wz-GaN:Li,P with 4.17% Li and 4.17% P as percentages of all cation sites, stress-free, one quasi-random Ga44Li2P2N48 cell, lowest unconstrained path found for polarization reversal in 48 formula units; r2SCAN+rVV10 (remark: not checked against measurements); barrier height for polarization switching: 116.3 meV per formula unit